Relaxed structures from a DFT study of Sn on Te's site in Mg3CdTe4 (P-43m)

They can include metastable forms and reference structures, such as a clean host or a free molecule. Learned potentials proposed many of the starting structures, and made any amorphous part.

A periodic cell (Cd6Mg18SnTe23, charge -2), relaxed in r2SCAN+rVV10 with forces of up to 0.13 eV/Å left:
48
Lattice="6.4584 -6.4584 6.4584 6.4584 -6.4584 -6.4584 6.4584 12.9167 0" pbc="T T T"
Cd 6.723 -6.224 -6.242
Te 11.286 4.82 -4.887
Te 8.141 1.598 -4.833
Sn 8.245 -4.673 -4.659
Mg 9.628 -6.466 -3.235
Mg 6.459 -3.278 -3.241
Mg 12.827 -3.232 -3.227
Mg 9.685 -0.069 -3.22
Mg 12.866 3.272 -3.228
Mg 9.751 6.42 -3.24
Te 14.548 -1.665 -1.67
Te 4.844 1.653 -1.699
Te 8.082 4.834 -1.658
Te 11.317 -4.874 -1.578
Te 8.049 -1.594 -1.579
Te 11.267 1.614 -1.633
Te 14.556 4.736 -1.578
Te 11.214 8.103 -1.581
Cd 6.475 -6.451 -0.047
Cd 12.941 -6.531 0.032
Mg 3.187 -3.159 0
Mg 9.668 -3.25 -0.044
Mg 16.162 -3.245 -0.012
Cd 6.405 0.039 0.028
Cd 12.935 -0.022 -0.025
Mg 3.159 3.18 -0.022
Mg 9.673 3.241 -0.025
Mg 16.202 3.157 0.001
Cd 6.475 6.502 0.005
Te 8.091 -4.83 1.627
Te 11.284 -1.65 1.607
Te 14.57 1.58 1.635
Te 8.065 1.699 1.633
Te 4.836 4.848 1.576
Te 11.271 4.824 1.606
Te 11.236 -8.094 1.654
Te 4.838 -1.656 1.653
Te 8.078 8.14 1.652
Mg 9.655 -6.478 3.245
Mg 6.43 -3.271 3.236
Mg 12.95 -3.253 3.182
Mg 9.669 0.018 3.162
Mg 12.939 3.225 3.18
Mg 9.676 6.474 3.205
Te 8.1 -1.609 4.739
Te 11.283 1.63 4.767
Te 14.488 4.816 4.797
Te 11.292 8.015 4.812

A periodic cell (Cd6Mg18SnTe23, net moment 2 μB), relaxed in r2SCAN+rVV10:
48
Lattice="6.4584 -6.4584 6.4584 6.4584 -6.4584 -6.4584 6.4584 12.9167 0" pbc="T T T"
Sn 8.135 -4.89 -4.876
Te 11.38 -1.599 -4.788
Te 8.119 1.593 -4.806
Te 11.175 4.786 -4.817
Mg 9.891 -6.423 -3.204
Mg 6.311 -3.254 -3.243
Mg 9.714 -0.028 -3.214
Mg 12.891 3.268 -3.246
Mg 9.637 6.453 -3.227
Te 8.083 -7.992 -1.719
Te 8.106 -1.73 -1.705
Te 4.873 1.578 -1.674
Te 17.63 1.675 -1.703
Te 11.399 -4.812 -1.565
Te 14.574 -1.633 -1.637
Te 11.299 1.63 -1.638
Te 8.081 4.8 -1.622
Te 11.195 8.1 -1.602
Cd 6.521 -0.055 -0.054
Mg 16.064 3.265 -0.063
Cd 12.973 -6.533 0.042
Cd 6.447 -6.426 -0.014
Mg 9.705 -3.253 -0.003
Mg 16.125 -3.275 -0.021
Mg 3.166 -3.145 0.002
Cd 12.934 0.001 0
Mg 3.44 3.234 0.024
Mg 9.705 3.213 -0.001
Cd 6.479 6.499 -0.03
Cd 19.171 0.172 0.135
Te 11.208 -8.094 1.607
Te 8.1 -4.827 1.63
Te 4.889 -1.654 1.614
Te 11.296 -1.65 1.624
Te 8.119 1.586 1.617
Te 14.535 1.668 1.637
Te 11.29 4.829 1.613
Te 8.075 8.135 1.626
Mg 6.476 -3.258 3.248
Mg 12.938 -3.246 3.204
Mg 9.691 -0.047 3.236
Mg 6.524 3.206 3.225
Mg 9.655 6.454 3.171
Mg 9.631 -6.484 3.258
Mg 12.926 3.275 3.254
Te 11.275 1.627 4.789
Te 8.148 -1.719 4.877
Te 14.435 4.926 4.907

A periodic cell (Cd6Mg18SnTe23, charge +2), relaxed in r2SCAN+rVV10:
48
Lattice="6.4584 -6.4584 6.4584 6.4584 -6.4584 -6.4584 6.4584 12.9167 0" pbc="T T T"
Sn 6.936 -4.183 -5.863
Te 11.449 4.881 -4.94
Te 8.198 1.643 -4.824
Te 11.437 -1.57 -4.7
Mg 6.098 -2.891 -3.322
Mg 6.551 3.212 -3.268
Mg 12.869 3.172 -3.281
Mg 9.759 6.388 -3.285
Mg 9.7 0.008 -3.183
Mg 9.941 -6.76 -2.878
Te 8.074 -1.728 -1.751
Te 4.905 -4.851 -1.746
Te 4.938 1.569 -1.664
Te 11.29 -4.766 -1.646
Te 14.586 -1.696 -1.57
Te 11.297 1.612 -1.601
Te 8.169 4.784 -1.627
Te 14.375 4.867 -1.649
Te 11.236 -11.057 -1.393
Mg 3.872 3.631 -0.325
Mg 9.613 -3.257 0.011
Mg 16.264 -3.232 0.005
Cd 0.647 -0.369 -0.022
Cd 6.598 -0.054 -0.026
Cd 12.881 -0.084 0
Mg 9.758 9.539 -0.047
Cd 12.875 -6.324 0.118
Mg 9.717 3.192 0.052
Mg 15.889 3.373 0.117
Cd 6.69 6.471 0.087
Cd 12.844 6.497 0.073
Te 4.742 -1.552 1.525
Te 10.96 -7.741 1.591
Te 14.522 1.511 1.631
Te 7.932 -4.708 1.683
Te 11.245 -1.727 1.663
Te 8.161 1.514 1.695
Te 11.274 4.814 1.707
Te 8.258 8.088 1.767
Mg 6.266 -3.158 3.197
Mg 12.791 3.008 3.172
Mg 6.58 3.177 3.236
Mg 9.716 -0.117 3.297
Mg 9.462 -6.272 3.35
Mg 9.774 6.402 3.413
Te 14.682 4.486 4.58
Te 11.3 1.455 4.927
Te 7.941 -1.873 5.125

A periodic cell (Cd6Mg18SnTe23, charge +2, net moment 2 μB), relaxed in r2SCAN+rVV10 with forces of up to 0.11 eV/Å left:
48
Lattice="6.4584 -6.4584 6.4584 6.4584 -6.4584 -6.4584 6.4584 12.9167 0" pbc="T T T"
Sn 7.651 -4.015 -5.659
Te 8.216 1.606 -4.825
Te 11.31 4.91 -4.83
Mg 6.589 3.194 -3.259
Mg 12.868 3.225 -3.261
Mg 9.759 -0.026 -3.217
Mg 9.652 6.458 -3.222
Mg 6.242 -2.975 -3.116
Mg 10.068 -6.854 -2.84
Te 4.793 -4.79 -1.66
Te 8.193 -1.706 -1.661
Te 5.005 1.485 -1.735
Te 17.561 1.742 -1.707
Te 11.352 -4.797 -1.624
Te 14.557 -1.642 -1.561
Te 11.295 1.625 -1.621
Te 8.143 4.778 -1.602
Te 14.426 4.862 -1.627
Mg 3.835 3.365 -0.195
Mg 9.715 -3.283 0.047
Mg 16.213 -3.202 0.009
Cd 6.634 -0.039 0.003
Cd 12.876 -0.021 0.034
Mg 9.718 3.181 0.045
Mg 15.961 3.228 0.027
Cd 6.577 6.488 -0.012
Cd 12.823 6.512 0.037
Mg 9.655 9.693 0.003
Cd 12.92 -6.377 0.106
Te 11.153 -8.033 1.564
Te 8.076 -4.835 1.629
Te 4.873 -1.625 1.562
Te 11.304 -1.72 1.688
Te 8.194 1.519 1.722
Te 14.483 1.611 1.685
Te 11.254 4.833 1.658
Te 5.011 4.858 1.713
Te 8.104 8.138 1.655
Mg 6.405 -3.298 3.158
Mg 6.605 3.189 3.249
Mg 12.85 3.211 3.245
Mg 9.6 6.413 3.212
Mg 9.61 -6.445 3.253
Mg 9.767 -0.117 3.318
Te 14.514 4.825 4.832
Te 11.282 1.578 4.872
Te 7.973 -1.9 5.081
Cd 12.73 6.459 6.234

A periodic cell (Cd6Mg18SnTe23, charge +4), relaxed in r2SCAN+rVV10 with forces of up to 0.30 eV/Å left:
48
Lattice="6.4584 -6.4584 6.4584 6.4584 -6.4584 -6.4584 6.4584 12.9167 0" pbc="T T T"
Te 11.223 -1.687 -4.769
Te 11.228 4.805 -4.799
Sn 9.265 -3.666 -3.646
Mg 9.677 0.177 -3.252
Mg 12.86 3.198 -3.265
Mg 9.577 6.416 -3.27
Mg 10.149 -7.049 -2.778
Mg 5.851 -2.809 -2.793
Te 4.811 1.509 -1.76
Te 11.283 -4.756 -1.695
Te 8.139 -1.657 -1.7
Te 17.676 1.695 -1.672
Te 8.042 4.732 -1.66
Te 8.092 11.214 -1.656
Te 14.553 -1.608 -1.615
Te 11.284 1.63 -1.628
Te 14.448 4.784 -1.635
Te 11.173 7.988 -1.613
Mg 3.696 3.701 -0.628
Cd 6.62 6.62 -0.235
Mg 16.139 -3.212 -0.031
Cd 12.864 -0.039 -0.017
Mg 15.949 3.094 -0.006
Mg 9.742 3.274 -0.044
Cd 12.833 6.4 0.016
Mg 9.545 9.549 0.02
Mg 9.684 -3.232 0.12
Cd 13.053 -6.635 0.184
Cd 6.282 0.184 0.189
Te 11.133 -8.116 1.519
Te 8.053 -4.876 1.534
Te 4.829 -1.762 1.525
Te 8.14 1.653 1.549
Te 14.532 -4.8 1.565
Te 11.258 -1.647 1.658
Te 14.443 1.558 1.652
Te 11.254 4.805 1.669
Te 8.005 8.021 1.684
Mg 9.535 -6.493 3.141
Mg 6.467 -3.359 3.135
Mg 12.905 -3.272 3.161
Mg 9.646 0.016 3.156
Mg 6.655 3.244 3.202
Mg 12.864 3.174 3.212
Mg 9.666 6.439 3.213
Te 7.976 -1.615 4.705
Te 11.194 1.599 4.809
Cd 12.508 6.095 6.065

A periodic cell (Cd6Mg18SnTe23, charge -1, net moment 1 μB), relaxed in r2SCAN+rVV10:
48
Lattice="6.4584 -6.4584 6.4584 6.4584 -6.4584 -6.4584 6.4584 12.9167 0" pbc="T T T"
Cd 6.532 -6.436 -6.289
Sn 7.915 -4.686 -4.755
Te 8.09 1.566 -4.835
Te 11.209 4.747 -4.838
Mg 9.755 -6.341 -3.442
Mg 9.71 6.462 -3.259
Mg 12.948 -3.228 -3.2
Mg 6.326 -3.097 -3.231
Mg 9.711 -0.024 -3.224
Mg 6.488 3.192 -3.242
Mg 12.899 3.27 -3.218
Te 8.133 -8 -1.741
Te 8.112 4.813 -1.655
Te 11.329 -4.855 -1.644
Te 8.109 -1.622 -1.617
Te 14.596 -1.639 -1.637
Te 4.864 1.611 -1.639
Te 11.297 1.622 -1.623
Te 17.727 1.593 -1.616
Te 11.216 8.13 -1.618
Cd 6.474 -6.424 -0.077
Mg 16.114 3.25 -0.077
Cd 12.911 -6.548 -0.006
Mg 9.698 -3.27 -0.036
Mg 16.13 -3.304 -0.014
Mg 3.185 -3.18 0.004
Cd 6.508 0.001 0.019
Cd 12.932 -0.034 -0.002
Mg 9.699 3.222 0
Cd 6.506 6.487 -0.029
Mg 3.359 3.118 0.162
Te 11.125 -8.008 1.616
Te 8.06 -4.793 1.62
Te 4.885 -1.67 1.619
Te 11.294 -1.681 1.624
Te 14.557 1.634 1.601
Te 11.296 4.848 1.587
Te 8.13 1.632 1.673
Te 4.92 4.865 1.654
Te 8.083 8.125 1.653
Mg 9.673 -0.087 3.247
Mg 12.904 3.219 3.181
Mg 9.704 6.482 3.203
Mg 9.591 -6.414 3.276
Mg 6.444 -3.257 3.29
Te 11.28 1.601 4.778
Te 14.476 4.801 4.805
Te 8.155 -1.746 4.906

A periodic cell (Cd6Mg18SnTe23, charge +1, net moment 1 μB), relaxed in r2SCAN+rVV10:
48
Lattice="6.4584 -6.4584 6.4584 6.4584 -6.4584 -6.4584 6.4584 12.9167 0" pbc="T T T"
Te 11.317 -1.671 -4.807
Te 8.126 1.58 -4.846
Te 11.048 4.817 -4.772
Mg 6.331 -3.43 -3.43
Mg 12.834 3.274 -3.286
Mg 10.011 -6.743 -3.194
Mg 9.691 -0.055 -3.23
Mg 9.517 6.478 -3.171
Te 8.102 -1.89 -1.842
Te 7.983 -7.97 -1.747
Te 11.343 -4.882 -1.661
Te 5.047 1.54 -1.743
Te 11.257 1.644 -1.659
Te 17.531 1.752 -1.7
Te 11.198 8.103 -1.655
Te 14.47 -1.576 -1.619
Te 8.033 4.81 -1.564
Te 1.636 -1.179 -1.192
Mg 3.537 3.246 -0.202
Mg 16.055 -3.225 -0.06
Cd 6.626 -0.146 -0.109
Mg 15.935 3.322 -0.062
Cd 12.944 -6.513 0.02
Cd 6.412 -6.378 0.008
Mg 9.712 -3.298 -0.04
Mg 3.246 -3.15 0.025
Mg 9.709 3.231 0.018
Cd 6.414 6.496 0.013
Cd 12.881 0.099 0.066
Cd 18.736 0.598 0.54
Sn 2.063 0.934 1.003
Te 11.226 -8.157 1.566
Te 8.188 -4.916 1.641
Te 5.096 -1.816 1.592
Te 11.271 -1.655 1.6
Te 8.123 1.568 1.591
Te 8.049 8.17 1.593
Te 11.27 4.891 1.663
Te 14.453 1.8 1.752
Mg 13.002 -3.197 3.138
Mg 9.714 -0.015 3.222
Mg 6.516 3.185 3.206
Mg 9.568 6.477 3.19
Mg 9.761 -6.511 3.285
Mg 6.602 -3.382 3.313
Mg 12.875 3.451 3.413
Te 11.27 1.683 4.821
Te 8.159 -1.687 4.862

A periodic cell (Cd6Mg18SnTe23, charge +3, net moment 1 μB), relaxed in r2SCAN+rVV10:
48
Lattice="6.4584 -6.4584 6.4584 6.4584 -6.4584 -6.4584 6.4584 12.9167 0" pbc="T T T"
Te 8.195 1.631 -4.807
Te 11.334 4.831 -4.818
Te 11.406 -1.603 -4.716
Mg 9.739 0.02 -3.201
Mg 6.561 3.2 -3.243
Mg 12.896 3.158 -3.234
Mg 9.672 6.406 -3.225
Mg 6.066 -2.848 -2.992
Mg 10.015 -6.799 -2.868
Te 8.147 -1.682 -1.695
Te 4.949 1.536 -1.666
Te 11.299 8.037 -1.668
Te 11.308 -4.777 -1.629
Te 11.304 1.61 -1.589
Te 8.145 4.769 -1.591
Te 14.431 4.846 -1.642
Te 11.259 -11.136 -1.514
Te 14.573 -1.675 -1.55
Mg 3.886 3.639 -0.386
Mg 9.666 -3.253 0.022
Mg 16.221 -3.252 0.002
Cd 12.869 -0.074 0.026
Cd 6.629 -0.015 0.013
Mg 9.735 3.195 0.05
Mg 9.715 9.593 0.001
Cd 12.904 -6.302 0.108
Mg 15.895 3.277 0.085
Cd 6.643 6.454 0.086
Cd 12.867 6.457 0.068
Sn 13.411 -10.437 0.424
Te 4.808 -1.582 1.531
Te 11.096 -7.933 1.575
Te 8.029 -4.788 1.63
Te 11.274 -1.734 1.686
Te 14.514 1.525 1.655
Te 8.166 1.571 1.707
Te 11.308 4.792 1.702
Te 8.207 8.096 1.74
Mg 6.371 -3.216 3.099
Mg 9.806 -0.013 3.228
Mg 12.865 3.078 3.221
Mg 9.568 -6.329 3.28
Mg 6.569 3.198 3.257
Mg 9.672 6.33 3.277
Te 14.652 4.653 4.692
Te 11.332 1.514 4.929
Te 7.968 -1.812 5.019
Cd 12.948 6.08 6.248

A periodic cell (Cd6Mg18SnTe23, charge +4), relaxed in r2SCAN+rVV10 with forces of up to 0.25 eV/Å left:
48
Lattice="6.4584 -6.4584 6.4584 6.4584 -6.4584 -6.4584 6.4584 12.9167 0" pbc="T T T"
Te 8.187 1.584 -4.882
Te 11.367 4.801 -4.781
Sn 6.825 -3.696 -3.749
Mg 9.742 -0.04 -3.336
Mg 9.639 6.428 -3.315
Mg 12.924 3.087 -3.226
Mg 10.077 -6.848 -3.019
Te 4.869 -4.725 -1.753
Te 7.997 -1.745 -1.793
Te 11.37 -4.877 -1.707
Te 1.813 -1.694 -1.71
Mg 5.031 -1.71 -1.687
Te 4.948 1.414 -1.743
Te 11.287 1.509 -1.658
Te 8.138 4.766 -1.683
Te 14.572 4.767 -1.698
Te 14.648 -1.687 -1.626
Mg 3.614 3.434 -0.406
Mg 9.784 -3.249 -0.111
Cd 12.94 -0.109 -0.055
Mg 9.818 3.245 -0.09
Cd 6.461 6.336 -0.058
Cd 12.925 6.41 -0.097
Cd 13.023 -6.451 -0.009
Mg 16.238 -3.267 -0.015
Mg 16.12 3.151 -0.006
Cd 6.741 0.136 0.133
Mg 9.499 9.47 0.114
Te 8.089 -4.79 1.41
Te 4.908 -1.729 1.397
Te 11.302 -1.718 1.6
Te 14.556 1.561 1.551
Te 4.852 4.676 1.635
Te 11.367 4.84 1.593
Te 11.346 -8.14 1.689
Te 8.321 1.679 1.668
Te 8.042 7.894 1.69
Mg 9.547 -6.329 3.04
Mg 6.56 -3.301 3.118
Mg 13.033 -3.275 3.11
Mg 12.964 3.145 3.12
Mg 9.825 -0.04 3.243
Mg 6.606 3.199 3.216
Mg 9.759 6.391 3.242
Te 4.901 -4.775 4.782
Te 8.095 -1.679 4.762
Te 11.388 1.62 4.822
Cd 12.646 6.085 6.087

A periodic cell (Cd6Mg18SnTe23, charge +4), relaxed in r2SCAN+rVV10 with forces of up to 0.19 eV/Å left:
48
Lattice="6.4584 -6.4584 6.4584 6.4584 -6.4584 -6.4584 6.4584 12.9167 0" pbc="T T T"
Te 11.254 -1.652 -4.764
Te 11.242 4.802 -4.792
Sn 9.325 -3.603 -3.602
Mg 12.886 3.205 -3.264
Mg 9.603 6.426 -3.269
Mg 9.692 0.205 -3.238
Mg 5.937 -2.866 -2.853
Mg 10.097 -6.967 -2.831
Te 11.24 -11.233 -1.657
Te 11.312 -4.742 -1.674
Te 8.151 -1.636 -1.678
Te 4.805 1.521 -1.727
Te 8.074 4.743 -1.658
Te 8.104 11.208 -1.662
Te 14.581 -1.603 -1.615
Te 11.315 1.642 -1.619
Te 14.467 4.796 -1.629
Te 11.213 7.989 -1.617
Mg 3.619 3.634 -0.529
Cd 6.666 6.648 -0.249
Mg 16.144 -3.215 -0.015
Cd 12.902 -0.03 -0.016
Mg 15.986 3.112 -0.013
Mg 9.759 3.275 -0.036
Cd 12.861 6.408 0.027
Mg 9.591 9.57 -0.001
Mg 9.698 -3.219 0.145
Cd 13.081 -6.641 0.207
Cd 6.293 0.192 0.202
Te 11.153 -8.11 1.531
Te 4.833 -1.739 1.539
Te 8.068 -4.863 1.559
Te 14.519 -4.778 1.598
Te 8.167 1.641 1.566
Te 14.476 1.576 1.649
Te 11.287 -1.629 1.653
Te 11.275 4.811 1.665
Te 8.048 8.047 1.676
Mg 6.457 -3.343 3.15
Mg 9.558 -6.494 3.159
Mg 12.886 -3.245 3.205
Mg 9.68 0.002 3.183
Mg 12.873 3.172 3.207
Mg 6.683 3.254 3.2
Mg 9.691 6.445 3.21
Te 7.984 -1.614 4.719
Te 11.21 1.608 4.822
Cd 12.523 6.074 6.066

A periodic cell (Cd6Mg18SnTe23, charge +3, net moment 1 μB), relaxed in r2SCAN+rVV10 with forces of up to 0.12 eV/Å left:
48
Lattice="6.4584 -6.4584 6.4584 6.4584 -6.4584 -6.4584 6.4584 12.9167 0" pbc="T T T"
Te 8.19 1.572 -4.793
Te 11.226 4.804 -4.772
Te 11.192 -1.829 -4.719
Sn 8.915 -3.608 -3.968
Mg 12.894 3.214 -3.236
Mg 9.608 6.46 -3.234
Mg 9.741 0.065 -3.144
Mg 9.935 -6.54 -2.994
Mg 6.001 -2.918 -3.006
Te 4.868 1.488 -1.773
Te 8.056 -8.051 -1.702
Te 17.66 1.681 -1.672
Te 8.188 -1.78 -1.642
Te 14.576 -1.664 -1.626
Te 11.35 1.614 -1.588
Te 8.074 4.743 -1.64
Te 11.228 8.036 -1.609
Te 8.078 11.209 -1.636
Te 11.464 -4.843 -1.494
Mg 3.733 3.665 -0.653
Cd 6.591 6.607 -0.225
Mg 16.135 -3.248 0.018
Cd 12.932 -0.076 0.018
Mg 9.75 3.235 -0.019
Mg 16.006 3.199 -0.035
Cd 12.889 6.403 0.001
Mg 9.6 9.591 0.037
Cd 13.029 -6.535 0.146
Mg 9.785 -3.334 0.126
Cd 6.339 0.041 0.106
Te 11.131 -8.052 1.536
Te 8.132 1.59 1.532
Te 8.02 -4.836 1.594
Te 4.753 -1.669 1.609
Te 14.509 1.599 1.623
Te 11.278 4.809 1.65
Te 11.303 -1.666 1.689
Te 8.016 8.024 1.669
Mg 9.527 -6.479 3.171
Mg 6.421 -3.277 3.175
Mg 12.98 -3.299 3.154
Mg 9.638 -0.028 3.168
Mg 12.878 3.164 3.198
Mg 9.663 6.418 3.211
Mg 6.615 3.111 3.269
Te 8.007 -1.638 4.76
Te 11.192 1.602 4.798
Cd 12.483 6.083 6.069

A periodic cell (Cd6Mg18SnTe23, charge +3, net moment 1 μB), relaxed in r2SCAN+rVV10:
48
Lattice="6.4584 -6.4584 6.4584 6.4584 -6.4584 -6.4584 6.4584 12.9167 0" pbc="T T T"
Sn 5.611 -4.831 -4.838
Te 11.321 -1.65 -4.775
Te 8.167 1.687 -4.796
Te 11.329 4.889 -4.816
Mg 9.758 0.068 -3.262
Mg 6.505 3.227 -3.227
Mg 12.951 3.209 -3.233
Mg 9.547 6.456 -3.222
Mg 10.104 -6.755 -2.949
Mg 5.903 -2.442 -2.475
Te 1.844 -1.803 -1.811
Te 8.102 -8.067 -1.672
Te 11.323 -11.244 -1.604
Te 4.876 -4.876 -1.648
Te 11.364 -4.791 -1.595
Te 8.269 -1.591 -1.602
Te 14.575 -1.613 -1.614
Te 4.94 1.5 -1.647
Te 11.313 1.674 -1.642
Te 8.103 4.801 -1.588
Mg 3.631 3.506 -0.339
Cd 13.085 -6.372 0.007
Mg 16.147 -3.202 -0.019
Cd 12.851 -0.052 -0.048
Mg 16.018 3.211 0.025
Mg 9.766 3.266 0.011
Cd 6.499 6.447 0.036
Cd 6.54 -6.489 0.059
Mg 9.774 -3.221 0.062
Cd 6.721 0.077 0.089
Mg 9.677 9.59 0.077
Te 4.922 -1.65 1.521
Te 11.33 -8.068 1.556
Te 8.114 -4.789 1.604
Te 14.481 1.577 1.589
Te 11.312 -1.628 1.696
Te 8.222 1.712 1.708
Te 11.327 4.873 1.661
Te 8.113 8.066 1.682
Mg 9.692 -6.376 3.14
Mg 6.523 -3.219 3.195
Mg 6.537 3.243 3.245
Mg 12.882 3.152 3.17
Mg 9.767 0.047 3.272
Mg 9.689 6.437 3.254
Te 8.114 -1.628 4.809
Te 11.339 1.658 4.903
Cd 12.838 5.998 5.973

A periodic cell (Cd6Mg18SnTe23, charge +2), relaxed in r2SCAN+rVV10:
48
Lattice="6.4584 -6.4584 6.4584 6.4584 -6.4584 -6.4584 6.4584 12.9167 0" pbc="T T T"
Te 11.324 5.009 -4.918
Te 11.3 -1.533 -4.721
Te 7.992 1.717 -4.741
Mg 10.05 -6.796 -3.307
Mg 12.867 3.344 -3.284
Mg 9.588 6.437 -3.289
Mg 12.906 -3.202 -3.161
Mg 9.677 0.141 -3.213
Mg 6.13 -2.937 -2.867
Te 17.409 1.819 -1.839
Te 8.082 -7.979 -1.742
Te 11.197 -4.833 -1.717
Te 8.163 -1.61 -1.658
Te 11.301 7.936 -1.659
Te 11.283 1.746 -1.632
Te 8.019 4.851 -1.608
Te 14.448 -1.581 -1.534
Te 1.821 -1.653 -1.391
Te 4.605 1.488 -1.351
Mg 3.488 3.772 -0.26
Cd 12.554 -12.302 -0.036
Cd 12.867 -6.306 0.013
Mg 9.687 -3.25 0.02
Mg 9.715 3.331 0.002
Mg 15.947 3.296 -0.005
Cd 6.425 6.543 -0.015
Cd 6.525 -6.469 0.052
Mg 16.08 -3.115 0.089
Cd 6.615 -0.029 0.113
Cd 12.852 0.119 0.078
Mg 9.84 9.479 0.104
Sn 2.292 0.51 0.602
Te 11.326 -8.151 1.537
Te 5.184 -1.93 1.586
Te 8.091 1.772 1.632
Te 8.013 8.124 1.644
Te 8.218 -4.926 1.683
Te 11.207 -1.601 1.671
Te 11.295 4.888 1.692
Te 14.451 1.769 1.759
Mg 9.726 -6.62 3.202
Mg 9.647 0.117 3.2
Mg 9.511 6.39 3.189
Mg 12.81 -3.165 3.293
Mg 6.634 -3.426 3.356
Mg 12.81 3.326 3.407
Te 8.004 -1.496 4.799
Te 11.166 1.698 4.911

A periodic cell (Cd6Mg18SnTe23, charge +2), relaxed in r2SCAN+rVV10 with forces of up to 0.10 eV/Å left:
48
Lattice="6.4584 -6.4584 6.4584 6.4584 -6.4584 -6.4584 6.4584 12.9167 0" pbc="T T T"
Te 11.115 -1.936 -4.707
Te 8.234 1.529 -4.701
Te 11.162 4.799 -4.744
Sn 8.714 -3.761 -4.067
Mg 6.094 -2.93 -3.319
Mg 6.529 3.143 -3.263
Mg 12.914 3.246 -3.239
Mg 9.602 6.514 -3.183
Mg 9.907 -6.227 -3.061
Mg 9.757 -0.042 -3.067
Te 8.084 -7.96 -1.787
Te 4.812 -4.766 -1.68
Te 14.579 -1.668 -1.653
Te 4.877 1.467 -1.736
Te 17.638 1.699 -1.669
Te 8.202 -1.875 -1.614
Te 11.372 1.612 -1.593
Te 8.064 4.769 -1.608
Te 11.586 -4.864 -1.375
Mg 3.601 3.557 -0.602
Mg 15.957 3.266 -0.091
Cd 6.456 6.493 -0.118
Cd 12.89 6.451 -0.072
Mg 16.089 -3.278 0.029
Cd 6.399 -0.118 0.047
Cd 12.954 -0.079 0.025
Mg 9.741 3.216 -0.016
Mg 9.619 9.629 0.023
Mg 9.832 -3.364 0.136
Cd 13.08 -6.594 0.233
Te 10.993 -7.955 1.514
Te 8.102 1.563 1.507
Te 7.975 -4.792 1.603
Te 14.518 1.632 1.617
Te 11.283 4.841 1.613
Te 7.995 8.03 1.628
Te 11.335 -1.669 1.711
Te 4.68 -1.603 1.651
Mg 9.468 -6.412 3.218
Mg 6.362 -3.216 3.16
Mg 9.652 -0.01 3.156
Mg 12.864 3.186 3.193
Mg 9.652 6.44 3.185
Mg 6.576 3.069 3.276
Te 8.004 -1.615 4.73
Te 11.197 1.608 4.812
Te 14.487 4.782 4.846
Cd 12.421 6.095 6.11

A periodic cell (Cd6Mg18SnTe23, charge +1, net moment 1 μB), relaxed in r2SCAN+rVV10:
48
Lattice="6.4584 -6.4584 6.4584 6.4584 -6.4584 -6.4584 6.4584 12.9167 0" pbc="T T T"
Sn 7.373 -4.477 -5.448
Te 11.252 -1.482 -4.801
Te 11.245 4.569 -4.774
Mg 9.63 -6.647 -3.268
Mg 12.865 -3.142 -3.269
Mg 6.228 -2.882 -3.283
Mg 9.762 6.403 -3.281
Mg 9.596 0.121 -3.237
Mg 12.919 3.046 -3.182
Te 4.989 -4.883 -1.77
Te 11.047 -4.725 -1.823
Te 8.01 -1.531 -1.663
Te 8.232 11.066 -1.714
Te 14.574 -1.644 -1.636
Te 14.519 4.737 -1.637
Te 8.122 4.858 -1.646
Te 11.242 1.597 -1.547
Te 4.722 1.763 -1.53
Te 11.708 -11.23 -1.217
Cd 12.723 -6.268 -0.098
Mg 3.197 3.604 -0.121
Mg 9.822 9.502 -0.064
Mg 9.729 -9.677 0.038
Cd 6.524 -6.462 0.019
Mg 16.096 -3.335 -0.047
Mg 9.571 -3.164 -0.031
Cd 12.915 -0.06 0.016
Cd 6.43 0.114 0.018
Mg 9.709 3.312 0.022
Cd 6.591 6.504 0.063
Cd 6.995 12.242 0.475
Te 11.065 -7.808 1.587
Te 14.403 -4.775 1.615
Te 4.802 -1.649 1.557
Te 11.221 -1.645 1.62
Te 14.61 1.565 1.592
Te 8.068 1.744 1.626
Te 8.012 -4.721 1.662
Te 11.349 4.857 1.686
Te 8.302 8.038 1.767
Mg 9.726 0.123 3.155
Mg 12.952 3.135 3.172
Mg 9.556 -6.291 3.342
Mg 12.853 -3.167 3.277
Mg 6.431 -3.122 3.287
Mg 9.912 6.442 3.458
Te 7.989 -1.36 4.74
Te 11.357 1.607 4.846

A periodic cell (Cd6Mg18SnTe23, charge +2), relaxed in r2SCAN+rVV10:
48
Lattice="6.4584 -6.4584 6.4584 6.4584 -6.4584 -6.4584 6.4584 12.9167 0" pbc="T T T"
Te 11.133 -1.936 -4.7
Te 8.236 1.533 -4.686
Te 11.193 4.795 -4.748
Sn 8.735 -3.757 -4.059
Mg 6.111 -2.917 -3.311
Mg 6.525 3.149 -3.247
Mg 12.935 3.238 -3.24
Mg 9.631 6.513 -3.194
Mg 9.919 -6.228 -3.059
Mg 9.772 -0.045 -3.069
Te 8.108 -7.975 -1.787
Te 4.845 -4.774 -1.685
Te 4.87 1.481 -1.714
Te 17.656 1.691 -1.666
Te 8.215 -1.873 -1.609
Te 14.597 -1.677 -1.649
Te 11.385 1.61 -1.597
Te 8.091 4.771 -1.618
Te 8.055 11.224 -1.616
Te 11.596 -4.864 -1.371
Mg 3.554 3.542 -0.56
Mg 15.98 3.258 -0.084
Cd 12.914 6.434 -0.075
Cd 6.488 6.498 -0.135
Mg 16.102 -3.283 0.044
Cd 6.41 -0.117 0.047
Cd 12.966 -0.082 0.017
Mg 9.752 3.21 -0.019
Mg 9.645 9.611 0.019
Mg 9.839 -3.372 0.143
Cd 13.096 -6.59 0.236
Te 11.008 -7.952 1.517
Te 8.116 1.56 1.508
Te 7.98 -4.798 1.61
Te 4.689 -1.604 1.645
Te 14.532 1.625 1.616
Te 11.301 4.829 1.608
Te 8.017 8.022 1.63
Te 11.345 -1.669 1.705
Mg 9.485 -6.409 3.224
Mg 6.366 -3.215 3.159
Mg 9.672 -0.011 3.155
Mg 12.878 3.177 3.193
Mg 9.674 6.428 3.186
Mg 6.59 3.065 3.283
Te 8.005 -1.605 4.72
Te 11.208 1.606 4.82
Cd 12.452 6.083 6.101
